Simulation summary

According to DFT (LDA), Fe substituting for Si (Fe_{Si}) in high-pressure clinoenstatite (MgSiO3) (8.33% Fe doping) has a total magnetic moment per cell of 4 Bohr magnetons and a maximum site-projected spin moment of 2.954 Bohr magnetons.

According to hybrid DFT (HSE06), a (100)-oriented film of NiPt2Co (t_film ≈ 9 Å, surface ∥ parent {110}_tet, Pd replacing the outermost Pt) has a calculated E_gap of 0.0 eV.